Calculated properties

cubic K4HF3 (Pm-3m); DFT-PBEsol; bulk modulus K 29 GPa
rock salt LiI; DFT (LDA); bulk modulus K 26 GPa; vs experiment: bulk modulus 17.1 GPa (NaCl structure, 298 K, adiabatic)